{"formula": "clean (110) surface of molybdenum", "case": "reaction MoO2Cl2 → MoO2Cl2* (between the inhibitors) at a full inhibitor layer of trimethoxy(propyl)silane (bound by Si(nPr)(OMe)3 → SiC5H13O2* + CH2O* + ½ H2; 2.0 per nm²), 1.54 nm² cell", "xc": "rev-vdW-DF2//r2SCAN+rVV10", "remark": "not checked against measurements; the top may be a constrained point on the way into the layer", "E_TS − E(separated reactants) [eV]": -0.75}
{"formula": "bare (100) face of TiN", "case": "reaction RuO4 → RuO3* + O* at a full inhibitor layer of butanal (bound by butanal → C4H7O* + ½ H2; 5.6 per nm²), 1.78 nm² cell", "xc": "rev-vdW-DF2//r2SCAN+rVV10", "remark": "not checked against measurements; a higher saddle may lie on the way; from a constrained structure, not a true saddle; its electronic state is in doubt; the inhibitors move aside, over an unknown barrier; the top may be a constrained point on the way into the layer", "E_TS − E(separated reactants) [eV]": 0.02, "TS energy on the inhibited surface relative to that on the uninhibited surface, each at its best site [eV]": 5.64}
{"formula": "OH-terminated amorphous Al₂O₃ (7.2 OH nm⁻²)", "case": "reaction Hf(OiPr)4 → Hf(OiPr)3* + OiPr* (Hf(OiPr)4 = tetraisopropoxohafnium), 2.22 nm² cell", "xc": "ωB97M-V//r2SCAN+rVV10", "remark": "r2SCAN+rVV10 missed its lab check on barriers; a higher saddle may lie on the way; an unconfirmed saddle; one patch of a glass that a learned potential made; other bonds change too; the saddle may be that of another motion; the slab has a lower form", "E_TS − E(separated reactants) [eV]": -2.93}
{"formula": "amorphous HfO2 with 6.7 OH per nm²", "case": "reaction Ru(tmm)(CO)3 → Ru(tmm)(CO)2* + CO (Ru(tmm)(CO)3 = tricarbonyl(trimethylenemethane)ruthenium) at a full inhibitor layer of 3-hexyne (bound by hexyne + H* → C6H11*; 2.5 per nm²), less one molecule per cell,, 1.19 nm² cell", "xc": "HSE06-D3(BJ)//r2SCAN+rVV10", "remark": "not checked against measurements; one patch of a glass that a learned potential made", "E_TS − E(separated reactants) [eV]": 1.17, "transition-state energy relative to the adsorbed state [eV]": 2.08, "TS energy on the inhibited surface relative to that on the uninhibited surface, each at its best site [eV]": 0.46, "ΔE, separated reactants → adsorbed products [eV]": 1.08, "reaction energy from the separated reactants to the separated products [eV]": 1.05}
{"formula": "monoclinic ZrO₂(-111), hydroxylated (4.5 bridging OH per nm²)", "case": "reaction [C5H7O2]* + MoO2Cl2 → Cl* + [C5H7O2]MoO2Cl* at a full inhibitor layer of acetylacetone (enol) (bound by Hacac + OH* → C5H7O2* + H2O; 3.0 per nm²), 1.33 nm² cell", "xc": "rev-vdW-DF2//r2SCAN+rVV10", "remark": "not checked against measurements; an unconfirmed saddle", "E_TS − E(separated reactants) [eV]": 0.44, "transition-state energy relative to the adsorbed state [eV]": 0.90}
{"formula": "amorphous Si₃N₄ with 4.3 NH₂ and 4.3 NH per 100 Å² of surface", "case": "reaction [C5H9O2]* + HfCl4 → Cl* + [C5H9O2]HfCl3 at a full inhibitor layer of pivalic acid (bound by tBuCOOH + NH2* → C5H9O2* + NH3; 3.4 per nm²), less one molecule per cell,, 1.16 nm² cell", "xc": "ωB97M-V//r2SCAN+rVV10", "remark": "not checked against measurements; an unconfirmed saddle; its edge-sharing tetrahedra may be unusually reactive; one patch of a glass that a learned potential made; the slab has a lower form", "E_TS − E(separated reactants) [eV]": 0.23, "transition-state energy relative to the adsorbed state [eV]": 1.94}
{"formula": "clean (110) surface of tungsten", "case": "reaction Ru(EtCp)2 → C14H17Ru* + H* (by C-H scission; Ru(EtCp)2 = bis(ethylcyclopentadienyl)ruthenium) at a full inhibitor layer of acetylacetone (enol) (bound by Hacac → C5H7O2* + ½ H2; 2.7 per nm²), less one molecule per cell,, 1.48 nm² cell", "xc": "rev-vdW-DF2//r2SCAN+rVV10", "remark": "not checked against measurements; a spectator ligand has slipped on or left its metal", "E_TS − E(separated reactants) [eV]": -0.70, "transition-state energy relative to the adsorbed state [eV]": 0.53, "TS energy on the inhibited surface relative to that on the uninhibited surface, each at its best site [eV]": 2.76, "ΔE, separated reactants → adsorbed products [eV]": -1.56}
{"formula": "Si₃₂P₄O₇₄ model of phosphosilicate glass with one phosphorus atom per eight silicon atoms", "case": "reaction P-O + NH3 → P-NH2 + H-O of one molecule with one P-O bond, at one 1.57 Å bond picked as typical, with the attacked P bonded to 4 O, and the leaving O to 1 P and 1 Si at an angle of 134° to the bond", "xc": "rev-vdW-DF2 on r2SCAN+rVV10 geometries", "remark": "barely checked against measurements; the glass is a bond-switching model; probably about 0.2 eV too low, to judge by coupled cluster on molecules; the highest of 2 saddles; the H passes by way of another atom; a higher saddle may lie on the way", "energy of the activated complex relative to the free gas and the bare glass [eV]": 1.33, "activation energy relative to the molecule's lowest-energy state next to the bond [eV]": 1.71}
{"formula": "Al₂SiO₅ in the amorphous state", "case": "reaction Si-O + HF → Si-F + H-O of one molecule with one Si-O bond, mean over 2 typical bonds", "xc": "r2SCAN+rVV10", "remark": "barely checked against measurements; a learned potential made the glass; probably about 0.2 eV too low, to judge by coupled cluster on molecules; the search is unsure in glasses with a metal; the molecule may have easier ways to react; at some sites it includes a lasting rearrangement of the glass", "energy of the activated complex relative to the free gas and the bare glass [eV]": 0.93}
{"formula": "2×1-reconstructed clean Ge(001)", "case": "reaction AsH3(g) → AsH2* + H* (dissociative adsorption; AsH2 goes to the Ga atom and H to the Ge atom) at the two atoms of one dimer (bare Ge and bare Ga), 2.56 nm² cell", "xc": "HSE06-D3(BJ)//r2SCAN+rVV10", "remark": "r2SCAN+rVV10 missed its lab check on barriers; a higher saddle may lie on the way", "saddle-point energy relative to the separated reactants [eV]": -0.03, "activation energy of the reverse reaction [eV]": 1.32}
{"formula": "bare Ru(0001)", "case": "reaction HfCp(NMe2)3 → Hf(C5H5)(NMe2)2* + NMe2* (HfCp(NMe2)3 = (cyclopentadienyl)tris(dimethylamido)hafnium) at a full inhibitor layer of trimethylamine (bound by NMe3 → C3H8N* + ½ H2; 3.2 per nm²), less one molecule per cell,, 1.57 nm² cell", "xc": "rev-vdW-DF2//r2SCAN+rVV10", "remark": "not checked against measurements; an unconfirmed saddle; the inhibitors move aside, over an unknown barrier", "E_TS − E(separated reactants) [eV]": 1.26, "transition-state energy relative to the adsorbed state [eV]": 2.14, "TS energy on the inhibited surface relative to that on the uninhibited surface, each at its best site [eV]": 3.04}
{"formula": "HfAl₂O₅ in the amorphous state", "case": "reaction Al-O + H2O → Al-OH + H-O of one molecule with one Al-O bond, at one 1.71 Å bond picked for a low transition state, with the attacked Al bonded to 4 O, and the leaving O to 2 Al and 1 Hf at angles of 123° and 128° to the bond", "xc": "r2SCAN+rVV10", "remark": "barely checked against measurements; a learned potential made the glass; other bonds change too; probably about 0.2 eV too low, to judge by coupled cluster on molecules; the search is unsure in glasses with a metal; the attacked bond doesn't fully break", "energy of the activated complex relative to the free gas and the bare glass [eV]": 0.04, "activation energy relative to the molecule's lowest-energy state next to the bond [eV]": 0.52}
{"formula": "Zr₂Al₂O₇ in the amorphous state", "case": "reaction Al-O + H2O → Al-OH + H-O of one molecule with one Al-O bond, at one 1.82 Å bond picked as typical, with the attacked Al bonded to 5 O, and the leaving O to 1 Al and 2 Zr at angles of 108° and 136° to the bond", "xc": "r2SCAN on r2SCAN+rVV10 geometries", "remark": "barely checked against measurements; a learned potential made the glass; other bonds change too; probably about 0.2 eV too low, to judge by coupled cluster on molecules; the search is unsure in glasses with a metal; the attacked bond doesn't fully break; a higher saddle may lie on the way", "energy of the activated complex relative to the free gas and the bare glass [eV]": 1.44}
{"formula": "clean (111) surface of copper", "case": "reaction C4H10O3P* + H2O → BuPO3H2 + OH* at a full inhibitor layer of butylphosphonic acid (bound by BuPO3H2 → PC4H10O3* + ½ H2; 5.4 per nm²), 1.48 nm² cell", "xc": "RPBE//r2SCAN+rVV10", "remark": "r2SCAN+rVV10 missed its lab check on layers' densities and losses; other bonds change too", "E_TS − E(separated reactants) [eV]": 1.57, "ΔE, separated reactants → adsorbed products [eV]": 1.08, "reaction energy from the separated reactants to the separated products [eV]": -0.72, "desorption energy E_des of the gas-phase product [eV]": -1.80}
{"formula": "stepped silicon (001)-(2×1) surface, nonrebonded SB edge structure, all other surface sites capped by H", "case": "reaction SiH2(g) → SiH2* (addition to dangling bonds; the Si atom bridges the two sites) at two neighbouring atoms of a step's edge (bare Si and bare Si), 4.73 nm² cell", "xc": "RPBE//r2SCAN+rVV10", "remark": "r2SCAN+rVV10 missed its lab check on barriers; a barrierless path may exist; a spin crossing wasn't calculated; a structure isn't fully relaxed", "saddle-point energy relative to the separated reactants [eV]": -1.97}
{"formula": "OH-terminated amorphous SiO₂ (4.1 OH nm⁻²)", "case": "reaction O-H* + Ta(NMe2)5 → O-Ta(NMe2)4* + HNMe2 (Ta(NMe2)5 = pentakis(dimethylamido)tantalum) at a full inhibitor layer of bis(dimethylamino)dimethylsilane (bound by SiMe2(NMe2)2 + H* → SiC4H12N* + C2H7N; 2.1 per nm²), less one molecule per cell,, 1.45 nm² cell", "xc": "r2SCAN+rVV10", "remark": "not checked against measurements; one patch of a glass that a learned potential made; the reference layer relaxed to a lower form; the slab has a lower form", "E_TS − E(separated reactants) [eV]": -0.39, "transition-state energy relative to the adsorbed state [eV]": 0.46, "TS energy on the inhibited surface relative to that on the uninhibited surface, each at its best site [eV]": 0.83, "ΔE, separated reactants → adsorbed products [eV]": -1.09, "reaction energy from the separated reactants to the separated products [eV]": -0.52}